First-principles data

Formula, System, Method, Remark, Harmonic vibrational wavenumber ν̃ [cm⁻¹]
amorphous SiO2 with 4.1 OH per nm², "band of the rock of CH3 bonded to C (mixed with the C-C stretch of CH3 bonded to C; the 2nd highest in wavenumber of 3 such; one mode per cell) at the reacting site after the step O-H* + SiMe3(OEt) → O-SiMe2(OEt)* + CH4, 1.5 nm² cell", rev-vdW-DF2, "such values missed their lab check in r2SCAN+rVV10; one small patch, and a learned potential made the glass; the product may have lower forms", 1082